| Formula | Space group | Theory | Formation energy [eV atom⁻¹] |
|---|---|---|---|
| CoRhNi4Al8 | P2/m, monoclinic | PBEsol | -0.69 |